| Compound | Case | Theory | Remark | Adsorption energy (negative if bound) [eV] |
|---|---|---|---|---|
| hexafluoroacetylacetone (enol) adsorbed on α-cristobalite SiO2(101) with 4.9 Si-CH3 per nm² | molecular adsorption, coverage 0.61 nm⁻² | ωB97M-V//r2SCAN+rVV10 | not checked against measurements | -0.51 |